Calculated properties

r2SCAN+rVV10 gives Bi2LaY in R-3m a permittivity at 633 nm (ε1) of 10 and a permittivity at 633 nm (ε2) of 12. r2SCAN gives Ni2Si2Yb in I4/mmm a permittivity at 633 nm (ε1) of -4.9 and a permittivity at 633 nm (ε2) of 8.3. r2SCAN gives N2RhZr4 in Cmcm a permittivity at 633 nm (ε1) of -1.8 and a permittivity at 633 nm (ε2) of 15. r2SCAN predicts that Ga4Ge2Sc3 in P-62m has a permittivity at 633 nm (ε1) of -0.42 and a permittivity at 633 nm (ε2) of 26. r2SCAN gives Ba2CuGe4Pt3 in P-4m2 a permittivity at 633 nm (ε1) of -8.3 and a permittivity at 633 nm (ε2) of 15. r2SCAN+rVV10 gives CoPt3Te8 in C2/m a permittivity at 633 nm (ε1) of 1.3 and a permittivity at 633 nm (ε2) of 27. r2SCAN predicts that Zr2AuSb3 in P-4m2 has a permittivity at 633 nm (ε1) of 0.08 and a permittivity at 633 nm (ε2) of 16. r2SCAN predicts that NdPtSi in I41md has a permittivity at 633 nm (ε1) of -4.0 and a permittivity at 633 nm (ε2) of 13. r2SCAN gives CuPt2Sn in Pmmn a permittivity at 633 nm (ε1) of -3.9 and a permittivity at 633 nm (ε2) of 12. r2SCAN+U predicts that Cs2Cu2IrO6 in R-3m has a permittivity at 633 nm (ε1) of 0.39 and a permittivity at 633 nm (ε2) of 3.7. r2SCAN predicts that Ga5GeRh6 in Cmmm has a permittivity at 633 nm (ε1) of 3.4 and a permittivity at 633 nm (ε2) of 16. r2SCAN predicts that AgAl3Ba2Ge4 in P-4m2 has a permittivity at 633 nm (ε1) of 6.9 and a permittivity at 633 nm (ε2) of 22. r2SCAN+rVV10 predicts that AsSiTe2Y4 in P2/m has a permittivity at 633 nm (ε1) of 7.4 and a permittivity at 633 nm (ε2) of 9.2. r2SCAN gives Ta2Mn3Ge in P63/mmc a permittivity at 633 nm (ε1) of 1.9 and a permittivity at 633 nm (ε2) of 25. r2SCAN gives Hf2Ti3Si4 in P21/c a permittivity at 633 nm (ε1) of 5.6 and a permittivity at 633 nm (ε2) of 18. r2SCAN predicts that CaIr in P63/mmc has a permittivity at 633 nm (ε1) of 3.8 and a permittivity at 633 nm (ε2) of 11. r2SCAN gives NiSSn in P213 a permittivity at 633 nm (ε1) of 7.4 and a permittivity at 633 nm (ε2) of 20. r2SCAN predicts that BaSrAuGa in Amm2 has a permittivity at 633 nm (ε1) of -2.4 and a permittivity at 633 nm (ε2) of 9.0. r2SCAN predicts that Rh5PdSn3 in P63/mcm has a permittivity at 633 nm (ε1) of -4.1 and a permittivity at 633 nm (ε2) of 19. r2SCAN predicts that HfIr4Y3 in P4/mmm has a permittivity at 633 nm (ε1) of -6.4 and a permittivity at 633 nm (ε2) of 13. r2SCAN gives Y3S4 in C2/m a permittivity at 633 nm (ε1) of 2.3 and a permittivity at 633 nm (ε2) of 0.91. r2SCAN gives AgMgSi2Sr in I-4m2 a permittivity at 633 nm (ε1) of 4.5 and a permittivity at 633 nm (ε2) of 14. r2SCAN predicts that BaMg9Rh2 in I41/amd has a permittivity at 633 nm (ε1) of -10 and a permittivity at 633 nm (ε2) of 14. r2SCAN predicts that MgPt6Ta in P4/mmm has a permittivity at 633 nm (ε1) of 8.8 and a permittivity at 633 nm (ε2) of 29.